Computed values

compound, symmetry, experimental value, method, enthalpy of formation [eV per atom]
RbCuF4, P4/mmm, -, r2SCAN, -2.19
KPbAs, "P63mc, No. 186", -, PBE, -0.34
VOF3, "P21/c, No. 14", -, r2SCAN+rVV10, -2.89
SrRhSnF, P4/nmm, -, r2SCAN, -1.96
RaAgO2Br, "Cmcm, No. 63", -, r2SCAN+rVV10, -1.47
Sc8Mg5Al7, R-3m, -, PBE, -0.31
C15 PrPt2, -, -, PBE, -1.01
MnRhIr2Si2, "P21/m, No. 11", -, r2SCAN, -0.71
LiMg2MnO4, "Imma, No. 74", -, r2SCAN+U, -2.54
α-GeSe, Pnma, "formation enthalpy = -50.3 kJ/mol (298.15 K, fluorine combustion calorimetry)", rev-vdW-DF2, -0.24
Co3Pt, "Pmmn, No. 59", -, r2SCAN, -0.10
Bi3CuO4Br2, "Amm2, No. 38", -, r2SCANh, -1.08